With transition-state theory on r2SCAN+rVV10 (no better than guessing on published processes), we obtain for the initial uptake of MoCl5 after the inhibitor trichloro(propyl)silane (100 Pa; a layer with a one-molecule gap in each cell wherever it stays) on uncovered W(110) vs. NH2/NH-terminated amorphous Si3N4 (4.3 and 4.3 per nm² respectively) (P_prec = 10 Pa) (remark: this method missed its lab check on sticking probabilities; first steps on ideal surfaces, not a film's selectivity; one patch of a glass that a learned potential made; the slab has a lower form; this approach missed its lab check on selectivity; uptake on Si3N4 is rough; uptake on W(110) is rough) a log10 of the W(110)/Si3N4 uptake rate ratio at 250 °C of 10.7.